Calculated properties

Calculations on In3GaTeSe2S (Pm) with optB88-vdW yield an energy of formation of -0.48 eV per atom.

With rVV10, we obtain for LuHI (R-3m) (remark: without LO-TO splitting) a top optical phonon of 1135 cm⁻¹.

Calculations on Cs3RbPd2Te2Se2 (P1) with PBEsol yield an energy of formation of -0.85 eV per atom.

With r²SCAN+SOC, we obtain for SrCuTeF (P4/nmm) (under uniaxial strain of -1.2% in the [100] direction) an energy relative to the unstrained cell of 0.826 meV/atom and a uniaxial stress, positive in tension of -1.071 GPa.

With MS-B86bl, we obtain for HfMnAu4 (P4/mmm) (under 16 GPa pressure) a density of states within about 0.2 eV of the Fermi level of 0.371 states/eV per atom, a spin polarisation near the Fermi level of 18.68 % and a largest spin moment on one atom of 3.998 μB.

Calculations on CaMnRhP2 (I-4m2) (under uniaxial strain of -1% in the [100] direction) with HSE06 yield a lowest optical phonon at the zone centre (negative if imaginary) of 181.7 cm⁻¹.

Calculations on InSbF6 (C2/m) (strained +1.5% in shear between [100] and [010]) with PBEsol yield a static permittivity of 9.2.

With HSE06, we obtain for PbMgSnS3 (P3m1) (remark: doubtful: it includes the strain energy of another functional's geometry) an energy of formation of -0.75 eV per atom.

With PET-OMAD-S (machine-learned potential), we obtain for ZrNbAs (I4/mmm) a lowest optical phonon at the zone centre (negative if imaginary) of 89.86 cm⁻¹.

With HSE06, we obtain for Lu2HfN3 (P-3m1) an elastic constant C33 of 436.2 GPa, an elastic constant C44 of 175.4 GPa, a Poisson's ratio (Hill average) of 0.190, a longitudinal speed of sound in a polycrystal of 5.970 km/s, a transverse speed of sound in a polycrystal of 3.694 km/s and an elastic Debye temperature of 520.5 K.

Calculations on MgIn2SeS3 (P1) with r²SCAN0+SOC yield a calculated smallest direct gap of 3.634 eV.

Calculations on SrAuIn2Ge (I4mm) with SevenNet-l3i5 (machine-learned potential) yield a bulk modulus of 51 GPa.

With HSE06, we obtain for Cs2KH6N3 (Cm) a mean distance from Cs to its 14 nearest neighbours of 3.282 Å and a mean distance from K to its 14 nearest neighbours of 3.049 Å.

Calculations on AlB4N4P (R3m) with rVV10 yield a density of states within about 0.2 eV of the Fermi level of 0.019 states/eV per atom.

With r²SCAN+D3(BJ), we obtain for TlHSe (P-1) a volume of 25.8 Å³ per atom.

With vdW-DF-C09, we obtain for PtAu2Al (I-4m2) a density of states within about 0.2 eV of the Fermi level of 0.291 states/eV per atom and a mean Fermi velocity of 9.152 10⁵ m/s.

Calculations on BaCaAg2Te2F2 (P4mm) with r²SCAN-L yield a mean electron mass of 0.28 electron masses.

With vdW-DF-C09, we obtain for CaMgSe2 (P4/mmm) an energy of formation of -1.74 eV per atom.

Calculations on Y3NbN4 (Cmmm) with HSE06 yield an energy of formation of -1.61 eV per atom.

With optPBE-vdW, we obtain for CaPbF4 (P4/mmm) a highest zone-centre vibration of the computed cell of 358.4 cm⁻¹ and an energy of mixing from CaF2 and PbF2 in the Fm-3m structure of 20.39 meV/atom.

Calculations on Ru (under uniaxial strain of -1.5% in the [11-20] direction) with r2SCAN (remark: doubtful) yield an energy relative to the unstrained cell of 5.035 meV/atom.

Calculations on Cd5S2SeTe2 (I-4m2) with r2SCAN yield a volume of 29.8 Å³ per atom.

Calculations on SrCuSeF (P4/nmm) (-1% uniaxial strain along [110]) with HISS (remark: without LO-TO splitting) yield a top optical phonon of 311 cm⁻¹.

Calculations on Al2BP2As (P3m1) ((0001)-plane biaxial strain: -0.5%) with r2SCAN yield a volume of 18.2 Å³ per atom.